Formula	Space group	Theory	Result
cubic PdTi3O	Pm-3m	r2SCAN+rVV10	ΔH_f -1.42 eV atom⁻¹
monoclinic SnZnLa2O6	P21/c	r²SCAN	V/N 13.1 Å^3/atom
monoclinic TiOF2	Cc	r2SCAN+rVV10	ΔH_f -3.53 eV atom⁻¹
tetragonal LuLa3	I4/mmm	r²SCAN	V/N 35.0 Å^3/atom
tetragonal SnMgS2	I41/amd	HSE06	calculated bandgap energy 0.58 eV
monoclinic ScOF	P21/c	r²SCAN	ρ 3.87 g/cm^3; energy relative to competing phases -28 meV/atom; cohesive energy (E_coh) 6.66 eV atom⁻¹
orthorhombic In2Li	Cmcm	r²SCAN	magnetization M 0.00 Bohr magnetons per atom
orthorhombic GaSI	Pca21	HSE06+D3	calculated bandgap energy 3.26 eV
cubic In2MgLi	F-43m	PBEsol	ρ 4.93 g/cm^3; density of states at the Fermi level 0.49 per eV per atom
MoTc2B4C	P3m1	r²SCAN	V/N 9.3 Å^3/atom
tetragonal YB2C2	P4/mbm	r2SCAN+rVV10	plasma frequency maximized over polarization directions 5.26 eV; largest minus smallest principal plasma frequency 0.02 eV
Li2BiSe2Br	R3m	r²SCAN	V/N 25.5 Å^3/atom
rhombohedral GaLuSeS	R3m	r²SCAN	V/N 25.1 Å^3/atom
rhombohedral Sn3Ir4LaAs9	R3	HSE06	calculated minimum direct band gap 0.64 eV; calculated band gap with SOC 0.47 eV
monoclinic PaO5I	P21	r²SCAN	ρ 7.53 g/cm^3; energy relative to competing phases 17 meV/atom; cohesive energy (E_coh) 5.15 eV atom⁻¹
trigonal HfTl2F6	P-3m1	r²SCAN	electronic part of the relative permittivity (ε_el) 2.88; minimum optical vibrational frequency 37 1/cm; maximum phonon frequency ω_max at Γ (with NAC) 582 1/cm; maximum principal refractive index n_max 1.71; maximum principal-axis Born charge Z* for Hf 4.96 e